monoclinic TeAsI (C2) | revPBE0 (remark: doubtful: it includes the strain energy of another functional's geometry) | energy relative to the P21/m order 89.45 meV/atom
monoclinic SbAsTe₃ (Pm), Pm chemical order, 50% hetero-pairs | DFT-HSE06 (remark: doubtful: it includes the strain energy of another functional's geometry) | energy relative to the P21/m order -3.944 meV/atom